| compound | symmetry | case | functional | remark | ionisation energy [eV] |
|---|---|---|---|---|---|
| manganese molybdate(001) surface | P2/c | film 4.7 angstroms in thickness | DFT-PBE | not the ground state | 4.99 |